{"formula": "monoclinic MgZn₄Se₄Te", "sg": "No. 8", "case": "neutral lithium interstitial, pure-element reservoirs, 30-atom supercell", "xc": "hybrid DFT (HSE06)", "remark": "doubtful: it includes the strain energy of another functional's geometry", "formation energy [eV]": 1.02}
{"formula": "triclinic Pd₂Ag₅", "sg": "No. 2", "case": "neutral silver vacancy (next to 8 Ag and 4 Pd), in the silver-rich limit, using a cell of 28 atoms", "xc": "BEEF-vdW", "remark": "doubtful: it includes the strain energy of another functional's geometry", "formation energy [eV]": 0.74}
{"formula": "monoclinic RhNi₃Ge₄", "sg": "No. 6", "case": "neutral rhodium vacancy, pure-element reservoirs, 32-atom supercell", "xc": "r2SCAN+rVV10", "formation energy [eV]": 1.93}
{"formula": "orthorhombic Nb₈Ge", "sg": "No. 69", "case": "neutral germanium-on-niobium antisite defect (next to 2 Ge and 12 Nb), in the germanium-rich limit, using a cell of 36 atoms", "xc": "DFT (r2SCAN)", "formation energy [eV]": -1.07}
{"formula": "3R-lithium titanium disulfide", "sg": "No. 166", "case": "neutral titanium vacancy, pure-element reservoirs, 52-atom supercell", "xc": "DFT-PBEsol", "formation energy [eV]": 3.29}
{"formula": "rhombohedral InAlAsSb", "sg": "No. 160", "case": "neutral aluminum vacancy, pure-element reservoirs, 28-atom supercell", "xc": "MACE-MPA-0 (machine-learned potential)", "formation energy [eV]": 1.51}
{"formula": "monoclinic TaW₃Mo₂N₆", "sg": "No. 8", "case": "neutral tantalum-on-tungsten antisite defect (site 3 of 3), pure-element reservoirs, 36-atom supercell", "xc": "DFT (r2SCAN)", "formation energy [eV]": -2.42}
{"formula": "triclinic SrAg₉Zn₃", "sg": "No. 2", "case": "neutral silver vacancy (12-fold site), pure-element reservoirs, 26-atom supercell", "xc": "hybrid DFT (HSE06)", "remark": "doubtful: it includes the strain energy of another functional's geometry", "formation energy [eV]": 0.77}
{"formula": "hafnium triselenide", "case": "neutral selenium vacancy (4-fold site) in a sheet, in the hafnium-rich limit, using a cell of 32 atoms", "xc": "r2SCAN+SOC", "remark": "doubtful: it includes the strain energy of another functional's geometry", "formation energy [eV]": 1.26}
{"formula": "Mn2Rh9Cu", "sg": "P4/mmm", "case": "neutral Rh vacancy (site 3 of 4), 48-atom cell, from the pure elements", "xc": "DFT (r2SCAN)", "formation energy [eV]": 1.70}
{"formula": "hexagonal V₅P₃", "sg": "No. 193", "case": "neutral interstitial vanadium, in the phosphorus-rich limit, using a cell of 32 atoms", "xc": "PET-OMat-S (machine-learned potential)", "formation energy [eV]": 3.53}
{"formula": "cubic Sc₂RuNi", "sg": "No. 225", "case": "neutral nickel vacancy, pure-element reservoirs, 32-atom supercell", "xc": "hybrid DFT (HSE06)", "remark": "doubtful: it includes the strain energy of another functional's geometry", "formation energy [eV]": 1.75}
{"formula": "monoclinic InGa₂As₂Sb", "sg": "No. 8", "case": "neutral indium vacancy, pure-element reservoirs, 36-atom supercell", "xc": "hybrid DFT (HSE06)", "remark": "doubtful: it includes the strain energy of another functional's geometry", "formation energy [eV]": 3.92}
{"formula": "rhombohedral CdZn₃Sn₂O₈", "sg": "No. 166", "case": "neutral lithium interstitial, pure-element reservoirs, 28-atom supercell", "xc": "MS0", "remark": "doubtful: it includes the strain energy of another functional's geometry", "formation energy [eV]": -0.64}
{"formula": "tetragonal Zr₂CuAs₄", "sg": "No. 115", "case": "neutral zirconium-on-copper antisite defect, pure-element reservoirs, 28-atom supercell", "xc": "DFT (r2SCAN)", "remark": "doubtful", "formation energy [eV]": 0.59}
{"formula": "Rb3KAg2P2", "sg": "Pm", "case": "neutral K vacancy, 32-atom cell, from the pure elements", "xc": "BEEF-vdW", "remark": "doubtful: it includes the strain energy of another functional's geometry", "formation energy [eV]": 1.10}